Q: What does OFR2 give for YbRh2Si2 [I4/mmm]?
A: The density of electronic states g(E) within roughly 0.4 eV on either side of the Fermi level is 0.340 states/eV per atom.

Q: What does DFT (PBEsol) give for rhombohedral KMg2Zn2Bi3 [R-3m, No. 166] (remark: doubtful: the cell and its end members may not have kept one structure)?
A: The ΔH_mix relative to KMg4Bi3 (R-3m) and KZn4Bi3 (R-3m) is -20.51 meV atom⁻¹.

Task: estimate the SevenNet-0 (machine-learned potential) result for the neutral Y_Pt defect (site 2 of 5) in monoclinic Y2Pt8P [Cm, No. 8] (vs. pure elements, 33 atoms/cell).
Answer: formation energy E_f -0.33 eV

Q: What does DFT (PBEsol) give for AgCd2AlSe4 [I-42m]?
A: The bulk modulus B is 56 GPa.